Simulation summary

1. cubic AgCu2Al [F-43m]: DFT (PBEsol) (remark: without LO-TO splitting) highest-frequency Γ mode without LO–TO splitting 264 cm⁻¹